hexagonal Al1 Er1 Ni1 (space group P-62m, no. 189) | DFT-r2SCAN | cell volume per atom 17.5 Å³/atom
monoclinic Dy2 Li3 Se6 Tm1 (space group C2/m, no. 12) | DFT-r2SCAN | cell volume per atom 22.9 Å³/atom
tetragonal Ag3 In1 Mg4 (space group P4/mmm, no. 123) | DFT-r2SCAN | cell volume per atom 19.0 Å³/atom
monoclinic Bi3 Sb2 Te2 (space group C2/m, no. 12) | r²SCAN+rVV10 | cell volume per atom 34.8 Å³/atom